Calculated properties

With r2SCAN, we obtain for the Al_Ni defect (site 5 of 5) in orthorhombic CoNi5 (Amm2, No. 38) (1 out of 30) a density of states within about 0.4 eV of the Fermi level of 1.172 states/eV per atom, a spin polarisation near the Fermi level of -73.40 % and a largest spin moment on one atom of 2.050 μB.
Calculations on the Pb_Ag defect in hexagonal Ca2Mg3Ag (P63/mmc, No. 194) (1 out of 6) with PBEsol yield a density of states within about 0.4 eV of the Fermi level of 0.600 states/eV per atom.
With LDA, we obtain for the Y_La defect (next to 4 Ag, 6 La and 4 Zn) in tetragonal La4AgZn3 (P4/mmm, No. 123) (1 out of 16) a density of states within about 0.4 eV of the Fermi level of 0.949 states/eV per atom.
With r2SCAN+SOC, we obtain for hexagonal Ta3Nb2N5 (P-6m2, No. 187) a density of states within about 0.4 eV of the Fermi level of 0.072 states/eV per atom.
Calculations on Na incorporated on the Co sublattice in Heusler Co2FeSi (substitution level 1/16) with r2SCAN yield a density of states within about 0.4 eV of the Fermi level of 0.323 states/eV per atom, a spin polarisation near the Fermi level of -12.27 %, a net spin moment of the cell of 45.88 μB and a largest spin moment on one atom of 3.140 μB.
With r2SCAN+rVV10, we obtain for the Au_Ru defect in hcp ruthenium (P63/mmc, No. 194) (1 out of 36) a density of states within about 0.4 eV of the Fermi level of 0.756 states/eV per atom.
With HSE06, we obtain for La8Al2Sb2Se3S (C2/m) a density of states within about 0.4 eV of the Fermi level of 0.365 states/eV per atom and an energy of mixing from La4AlSbSe2 and La4AlSbS2 in the P2/m structure of 1.047 meV/atom.
Calculations on hexagonal Sr7Au3 (P63mc, No. 186) with HSE06 yield a density of states within about 0.4 eV of the Fermi level of 0.652 states/eV per atom.
Calculations on the Va_V⁰ defect (site 1 of 5) in orthorhombic V12CuGe3 (Pmmm, No. 47) (32-atom host supercell) with HISS yield a density of states within about 0.4 eV of the Fermi level of 0.621 states/eV per atom.
With r2SCAN-L, we obtain for the v_F⁰ defect (2-fold site) in tetragonal Rb2KPdF6 (I4/m, No. 87) (30-atom host supercell) a density of states within about 0.4 eV of the Fermi level of 0.247 states/eV per atom.
Calculations on the Au_Hf defect (13-fold site) in tetragonal Hf3Te2 (I4/mmm, No. 139) (1 out of 15) with LDA yield a density of states within about 0.4 eV of the Fermi level of 0.556 states/eV per atom.
With r2SCAN+rVV10, we obtain for a neutral Ge-on-Fe antisite (next to 1 Co, 9 Fe and 4 Ge) in Fe4CoGe2 (R-3m) (28-atom cell) a density of states within about 0.4 eV of the Fermi level of 0.549 states/eV per atom, a spin polarisation near the Fermi level of -37.52 %, a net spin moment of the cell of 41.12 μB and a largest spin moment on one atom of 2.826 μB.
Calculations on the Mn_Ru defect in rhombohedral Ru2FeAl (R-3m, No. 166) (1 out of 16) with MS-B86bl yield a density of states within about 0.4 eV of the Fermi level of 0.619 states/eV per atom, a spin polarisation near the Fermi level of -6.01 %, a net spin moment of the cell of 1.459 μB and a largest spin moment on one atom of 2.958 μB.
With r2SCAN+rVV10, we obtain for the Si_Al defect (12-fold site) in G-phase Ti6Ni7Al16 (1 out of 16) a density of states within about 0.4 eV of the Fermi level of 0.368 states/eV per atom.
Calculations on tetragonal Fr2KCdF6 (I4/m, No. 87) with r2SCAN yield a density of states within about 0.4 eV of the Fermi level of 0.569 states/eV per atom.
With r2SCAN+SOC, we obtain for Pb substituting for Ti in Ti3Ni4 (R-3) (1 in 12) (remark: doubtful: the cells may differ in a second way, such as a distortion that only some of them made, so their differences needn't come from the stated change) a density of states within about 0.4 eV of the Fermi level of 0.678 states/eV per atom.